Simulation summary

r2SCAN+rVV10 predicts that the reaction Ru(chd)(CO)3 → RuC8H7O2* + H* + CO* (in which further bonds part too; Ru(chd)(CO)3 = tricarbonyl(1,3-cyclohexadiene)ruthenium) on clean (111) facet of Cu (slab cell with a surface area of 0.88 nm²) has a dTS(C–H) of the bond cleaved in the reaction of 1.79 Å and a lower bound on the imaginary frequency of the transition state of 669 cm⁻¹.
r2SCAN+rVV10 gives the etch step (*Si)2(*SiH)CF + HF(g) → (*Si)(*SiH)CHF + *SiF (HF breaking the C-Si back bond; C in place of the reacting Si atom) on hydrogen-passivated Si(100)-2×1 surface with one hydrogen atom on each dimer atom (1.18 nm² slab model) a C-H distance at the transition state (a bond that the reaction forms) of 1.44 Å, a Si-F distance at the transition state (a bond that the reaction forms) of 2.10 Å, a scissile H–F bond length in the transition structure of 1.13 Å, a scissile C–Si bond length in the transition structure of 2.56 Å and a lower bound on the imaginary frequency of the transition state of 990 cm⁻¹.
r2SCAN+rVV10 gives the reaction HfCp2Me2 → C12H15Hf* + H* (by C-H scission; HfCp2Me2 = bis(cyclopentadienyl)dimethylhafnium) on clean (110) facet of W (slab cell with a surface area of 1.13 nm²) a dTS(C–H) of the bond cleaved in the reaction of 1.50 Å and a lower bound on the imaginary frequency of the transition state of 1055 cm⁻¹.
r2SCAN+rVV10 gives the reaction NMe2* → MeN=CH2* + H* (ligand's decomposition on a metal; following HNMe2 → NMe2* + H) on bare Mo(110) (1.12 nm² cell) a d(C–H) at the TS (bond cleaved) of 1.47 Å and a lower bound on the imaginary frequency of the transition state of 1053 cm⁻¹.
r2SCAN+rVV10 predicts that the reaction Et2S → C4H9S* + H* (by C-H scission; Et2S = diethyl sulfide) on bare Ru(0001) (1.01 nm² cell) has a dTS(C–H) of the bond cleaved in the reaction of 1.45 Å, a lower bound on the imaginary frequency of the transition state of 884 cm⁻¹ and a ZPE correction to ETS (reference: separated reactants) of -0.16 eV.
r2SCAN+rVV10 gives the reaction CH3* + H* → CH4(g) (recombinative desorption) at two neighbouring top atoms (Ga-CH3 and Ga-H) on otherwise H-terminated GaN(0001) with one Sc atom substituted at the nearest equivalent top-layer site not bonded to the reaction site (θ(H) = 3/4, in-plane cell area 1.05 nm²) (remark: the surface rearranged as it relaxed) a d(C–H) at the TS (bond formed) of 1.35 Å, a d(Ga–C) at the TS (bond cleaved) of 2.18 Å, a d(Ga–H) at the TS (bond cleaved) of 1.97 Å and a lower bound on the imaginary frequency of the transition state of 1062 cm⁻¹.
r2SCAN+rVV10 gives the reaction Ga(CH3)3(g) + H* → Ga(CH3)2* + CH4(g) (exchange with a surface group; the molecule's C atom bonds to the surface group's H atom, and the rest of the molecule stays on the surface) at a surface N atom on H-passivated GaN(000-1) (θ(H) = 3/4, in-plane cell area 1.05 nm²) a d(C–H) at the TS (bond formed) of 1.30 Å, a d(Ga–C) at the TS (bond cleaved) of 2.39 Å, a d(N–H) at the TS (bond cleaved) of 1.48 Å and a lower bound on the imaginary frequency of the transition state of 1094 cm⁻¹.
r2SCAN+rVV10 gives the reaction CH3* + H* → CH4(g) (recombinative desorption) at two bonded surface atoms (Ga-CH3 and As-H) on otherwise clean Al0.5Ga0.5As(110) (1.36 nm² cell) (remark: one random arrangement of the alloy) a d(C–H) at the TS (bond formed) of 1.58 Å, a d(Ga–C) at the TS (bond cleaved) of 2.13 Å, a d(As–H) at the TS (bond cleaved) of 1.82 Å and a lower bound on the imaginary frequency of the transition state of 1128 cm⁻¹.